Computed values

TASK on r2SCAN geometries gives substitutionally Ta-doped Zn2SnO4 (P4122) (12.5% of Zn sites, 3.1×10²¹ cm⁻³) (periodically repeated neutral dopants, site with 6 O neighbors and point symmetry 1, r2SCAN lattice constants of the pristine host, no SOC) (remark: not checked against measurements; its carriers are neither clearly free nor bound; the conduction band edge is ill-defined) a doping-induced shift of the lowest sublevel of the split conduction band edge (majority spin) of -1.644 eV, a lowest majority-spin CBM sublevel spectral weight of 38 %, a doping-induced shift of the second-lowest majority-spin CBM sublevel of 0.721 eV and a spectral weight of the second-lowest component of the split conduction band edge, spin majority of 48 %.

TASK on r2SCAN geometries predicts that Se_P-doped InAlP2 (P-4m2) at 3.12% site fraction, 6.8×10²⁰ Se/cm³ (ordered-alloy model without spin-orbit coupling, periodic arrangement of neutral dopant atoms, undoped bulk r2SCAN cell dimensions) (remark: not checked against measurements) has an E(lowest split CBM level, doped) − E_CBM(undoped) of -0.174 eV, a CB-edge spectral weight in the lowest split level of 45 %, a ΔE of the second-lowest split CBM level (doped minus undoped) of 0.021 eV and a fraction of conduction-band-edge spectral weight in the second lowest of the split levels of 50 %.

LAK on r2SCAN geometries gives P-4m2 GaAlAs2 with 6.8×10²⁰ Si atoms/cm³ occupying 6.25% of the Ga positions (ordered-alloy model without spin-orbit coupling, periodic arrangement of neutral dopant atoms, undoped bulk r2SCAN cell dimensions) (remark: not checked against measurements) an E(lowest split CBM level, doped) − E_CBM(undoped) of -0.228 eV, a CB-edge spectral weight in the lowest split level of 38 %, a ΔE of the second-lowest split CBM level (doped minus undoped) of -0.073 eV, a fraction of conduction-band-edge spectral weight in the second lowest of the split levels of 47 %, a doping-induced shift of the third-lowest CBM sublevel of 0.083 eV and a spectral weight of the third-lowest split conduction-band-edge level of 9 %.

TASK on r2SCAN geometries gives InAs (F-43m) with Cl replacing 3.12% of the As atoms (5.6×10²⁰ cm⁻³) (periodic array of neutral dopants, at the undoped r2SCAN+rVV10 lattice, site symmetry mm2, no spin-orbit coupling) (remark: not checked against measurements; the host is distorted throughout the cell) an E(lowest split CBM level, doped) − E_CBM(undoped) of -1.163 eV, a CB-edge spectral weight in the lowest split level of 14 %, a ΔE of the second-lowest split CBM level (doped minus undoped) of 0.235 eV and a fraction of conduction-band-edge spectral weight in the second lowest of the split levels of 73 %.